Simulation summary

At the r2SCAN+D3(BJ) level, Ga$_2$In$_4$SSe$_5$ in P3m1 (uniaxial strain ∥ [1-100]: -1.2%) shows a directionally averaged hole effective mass (harmonic mean) of 0.275 m_0, an E(ε) − E(0) of 0.915 meV per atom and a σ (uniaxial, tension positive) of -0.847 GPa.

At the LDA level, Kr in P6$_3$/mmc (at 1 GPa) shows a conduction-band effective mass of 0.37 m_0. Measurements on Kr (solid, Fm-3m) at ambient pressure find an electron mass of 0.5 m_e (from Wannier series of methyl iodide impurity, impurity absorption spectra).

According to HLE17, O$_6$PbSr$_2$Ti in R-3 has a conduction-band effective mass of 0.49 m_0.

At the rSCAN level, Mg$_3$O$_4$Zn in Pmmm ((100) biaxial strain, ε$_∥$ = +2%, ε$_⊥$ = 0) shows an E(ε) − E(0) of 9.440 meV per atom and an avg. in-plane stress (+ = tension) of 8.067 GPa.